{"compound": "ScMo2O6", "space_group": "P21/c", "method": "r2SCAN+rVV10", "Young's modulus [GPa]": 281}
{"compound": "SrCuO2", "space_group": "Cmcm", "method": "DFT (r2SCAN)", "Young's modulus [GPa]": 125}